DFT results

At the PET-OMat-S (machine-learned potential) level, Al12MoNb2 (space group Cm, monoclinic) (uniaxially strained by +0.5% along [010]) shows a mean atomic volume of 17 Å³ per atom.

According to r2SCAN, Sn3NiFe2 (space group Cmmm, orthorhombic) has a K0 of 83 GPa.

At the SevenNet-l3i5 (machine-learned potential) level, Zn9Se8 (space group Fm-3m, cubic) shows a mean atomic volume of 24 Å³ per atom.

According to GAM, Cu4Ni3Co (space group I4/mmm, tetragonal) (at a pressure of 15 GPa) has an electronic DOS in a window of about ±0.2 eV centered on the Fermi energy of 1.219 states/eV per atom, a spin polarization near the Fermi level of -65.67 % and a highest spin moment of any atom of 1.776 μ_B.

According to PET-OMat-S (machine-learned potential), Mg5Cd2S4Se3 (space group R3m, rhombohedral) has an elastic constant C44 of 15.42 GPa, a Poisson's ratio (Voigt–Reuss–Hill average) of 0.341, a longitudinal sound velocity vl (polycrystalline) of 4.704 km s⁻¹, a polycrystalline transverse sound velocity of 2.309 km s⁻¹ and an elastic Debye temperature θD of 262.1 K.

According to PBEsol, ZrNb4C4 (space group I4/m, tetragonal) has an electronic DOS in a window of about ±0.2 eV centered on the Fermi energy of 0.457 states/eV per atom.

According to r²SCAN+D3(BJ), C26H10F4S4 (space group P21/c) (at 1 GPa) (remark: doubtful: two programs disagree under rVV10) has a volume change of -5.955 %.

At the PBEsol level, strontium fluorotitanate (SrTiF6) (space group R-3m, rhombohedral) (in the SrCrF6 lattice) shows a ⟨dNN⟩ of 1.955 Å and an average distance from the Ti site to its 6 nearest neighbors of 1.859 Å.

According to HISS, Zr2W2N3 (space group C2/m) has a mean atomic volume of 12 Å³ per atom.

At the r2SCAN level, Al3GaIn3N7 (space group R3m, rhombohedral) shows a mean atomic volume of 13 Å³ per atom.

At the BEEF-vdW level, Zr4Pt2NiPd (space group P1) (P1 order with 56% unlike pairs) (remark: doubtful: it includes the strain energy of another functional's geometry) shows a relative energy E_rel (reference: Pm ordering) of -2.499 meV atom⁻¹.

According to r2SCAN, Pt4Pd5 (space group I4/mmm) (at 4 GPa) has a computed VBM–CBM gap of 0.0 eV.

According to rVV10, rock-salt TaC (space group Fm-3m) (+1.6% biaxial strain in the (001) plane, other dimensions held) has an electronic DOS in a window of about ±0.2 eV centered on the Fermi energy of 0.331 states/eV per atom, an average electron speed at the Fermi level of 9.229 10⁵ m/s, an E_strain of 13.70 meV atom⁻¹ and an average in-plane stress (σxx + σyy)/2 (tensile > 0) of 12.10 GPa.

At the r2SCAN level, SnLi2Te3 (space group Cc, monoclinic) shows a ΔHf of -0.7 eV/atom.

According to PBEsol, CoZr2Ge2 (space group C2/m, monoclinic) (at a pressure of 20 GPa) has a mean atomic volume of 15 Å³ per atom.

According to HSE06, AlCu2Ti (space group P63/mmc, hexagonal) (-1.5% (0001) biaxial strain) has a computed VBM–CBM gap of 0.0 eV.

According to vdW-DF-C09, InHBrI (space group P3m1, trigonal) has an electronic DOS in a window of about ±0.4 eV centered on the Fermi energy of 0.373 states/eV per atom.

At the r2SCAN level, Cd2SeTe (space group P3m1) shows a mean atomic volume of 32 Å³ per atom.

At the optB86b-vdW level, Ni3Fe (space group I4/mmm) (remark: doubtful: the average over energy may be far from the value at the Fermi level itself, and can even change the other way) shows an electronic DOS in a window of about ±0.2 eV centered on the Fermi energy of 1.017 states/eV per atom.

At the HSE06 level, Sc4GeSe3 (space group Cmmm, orthorhombic) shows an elastic Debye temperature θD of 400.2 K.

At the HSE06 level, cobaltic chloride (CoCl3) (space group C2/m, monoclinic) shows a computed minimum vertical band gap of 3.057 eV.

According to HSE06, elemental silicon (Si) (space group C2/m, monoclinic) (+3.6% equibiaxial strain in (010), other strain components zero) (remark: without LO-TO splitting) has an ω_max(Γ) of 509 cm-1. In experiments on unstrained Si (diamond, Fd-3m), the highest zone-centre phonon is 15.56 THz (Raman spectroscopy).

At the HSE06 level, Li2SnGeSe4 (space group I-42m) shows a computed minimum vertical band gap of 2.062 eV and a direction-averaged hole mass mh (harmonic mean) of 0.388 m0.

According to PBEsol, FeMn2Nb (space group P4/mmm, tetragonal) has a lowest optical phonon frequency at Γ (imaginary shown as negative) of 161.1 cm-1.